Formula & Space group & Method & Result \\
\hline
Ru3Zn & P4/mmm & PBEsol & minimum optical phonon frequency ω_min at the Γ point (imaginary modes negative) 148.4 cm-1 \\
CuInSiS4 & I-4 & PBEsol & minimum optical phonon frequency ω_min at the Γ point (imaginary modes negative) 83.80 cm-1; average high-frequency dielectric constant 7.226; n_avg (long-wavelength limit, mean over directions) 2.688 \\